First-principles data

SnO (P4/nmm), litharge structure, in tension along [001], other stresses relaxed
functional: r²SCAN+rVV10
stiffness of the softest long-wavelength acoustic wave (at 11.2% tensile strain): 2.2 GPa

zinc telluride (ZnTe) (F-43m), in tension along [110], other stresses relaxed
functional: r2SCAN meta-GGA
stiffness of the softest long-wavelength acoustic wave (at 20% tensile strain): 3.4 GPa

cobalt (Co) (P63/mmc), in shear on (10-10) along [-12-10], other stresses relaxed
functional: DFT (PBEsol)
stiffness of the softest long-wavelength acoustic wave (at 10.5% shear strain): 32.3 GPa

PtAl2 (Fm-3m), fluorite-type structure, in shear on (001) along [100], other stresses relaxed
functional: r2SCAN meta-GGA
remark: past the first instability in r2SCAN
stiffness of the softest long-wavelength acoustic wave (at 8.8% shear strain): 11.0 GPa